Simulation summary

tetragonal Ca1 K2 Mg1 Sb2 (space group P-4m2) (at T = 300 K) was studied in r²SCAN+rVV10, where its lattice heat conductivity equals 2.1 W/mK, its isotopically pure lattice thermal conductivity equals 2.1 W/mK, its polycrystalline lattice thermal conductivity (100 nm grain size) equals 1.5 W/mK, its thermal diffusivity due to phonons equals 1.8 mm²/s, its CV equals 1.15 MJ/(m³ K) and its heat-capacity-weighted mean anharmonic linewidth relative to frequency (%) equals 2.3.
Within r²SCAN+rVV10, defect chalcopyrite CdAl2Se4 (space group I-4) (at 600 K) is found to have a lattice thermal conductivity along the a axis of 2.2 W/mK, a lattice thermal conductivity along the b axis of 2.2 W/mK and a lattice thermal conductivity along the c axis of 2.3 W/mK.
Within r2SCAN meta-GGA, TiSnGeO6 (space group P-31c) (at 600 K) is found to have a lattice thermal conductivity along the a axis of 6.9 W/mK, a lattice thermal conductivity along the b axis of 6.9 W/mK and a lattice thermal conductivity along the c axis of 7.5 W/mK.
Li5TaO5 (space group C2/c) (at 300 K) was studied in r2SCAN meta-GGA, where its lattice thermal conductivity along the a axis equals 3.5 W/mK, its lattice thermal conductivity along the b axis equals 3.5 W/mK and its lattice thermal conductivity along the c axis equals 3.3 W/mK.